When tetragonal Ba4SnBr10 [I4/m] is calculated with DFT-LDA (remark: doubtful: it includes the strain energy of another functional's geometry), the formation energy is -2.22 eV/atom.
We ran r²SCAN on orthorhombic TaFe2B [Cmcm] and found that its longitudinal speed of sound in a polycrystal is 6.074 km/s, its transverse speed of sound in a polycrystal is 3.577 km/s and its elastic Debye temperature is 529.0 K.